Computed values

Formula  Symmetry  System  Theory  Remark  Highest optical phonon frequency at Γ [cm⁻¹]  measured
orthorhombic magnesium lanthanum oxide MgLa2O4  Imma  -  DFT-PBEsol  without LO-TO splitting  580  -
orthorhombic Zr3NbCN3  Amm2  -  PET-MAD-S 1.6 (machine-learned potential)  without LO-TO splitting  601  -
cubic tantalum germanide TaGe  Fm-3m  -  DFT-PBEsol  without LO-TO splitting  244  -
trigonal RbLiGeF6  P312  +2.4% shear strain between [0001] and [1-100]  DFT-r2SCAN  without LO-TO splitting  613  -
rhombohedral BFO  -  -3% biaxial strain in the (0001) plane  PBEsol0  without LO-TO splitting  735  unstrained BiFeO3 (R3c): highest zone-centre phonon = 598.84 cm⁻¹ (E mode, highest Raman-active mode)
trigonal calcium iron lead oxide Ca3Fe2PbO9  P-3m1  -  DFT-PBEsol  without LO-TO splitting  705  -
orthorhombic magnesium zinc oxide MgZn2O3  Pmm2  -  DFT-PBEsol  without LO-TO splitting  595  -
cubic strontium hafnium fluoride SrHfF6  Fm-3m  on the lattice of CaHfF6  DFT-PBEsol  without LO-TO splitting  707  -
Lu3H3I2ClBr3  Cm  -  PET-OMat-S+D3(BJ) (machine-learned potential)  without LO-TO splitting  1185  -
rhombohedral cesium rhodium selenide CsRhSe2  R3m  -  DFT-PBEsol  without LO-TO splitting  233  -
Ti4Ni4In2BiSb  I-4  -0.5% biaxial strain in the (001) plane  DFT-HSE06  without LO-TO splitting  270  -
cubic MgTiCuPt intermetallic  F-43m  -  DFT-PBEsol  without LO-TO splitting  309  -